DFT results

| compound | symmetry | case | functional | remark | result |
|---|---|---|---|---|---|
| WTi2VO8 | C2/m | +0.5% biaxial strain in the (010) plane | PBE | - | density of states within about 0.4 eV of the Fermi level 0.465 states/eV per atom; spin polarisation near the Fermi level 50.92 %; largest spin moment on one atom 1.769 μB; energy relative to the unstrained cell 0.517 meV/atom; mean in-plane stress, positive in tension 1.801 GPa |
| IrCo3 | Pm-3m | at the lattice parameters of TaCo3 | PW91 | doubtful | mean Fermi velocity 2.779 10⁵ m/s |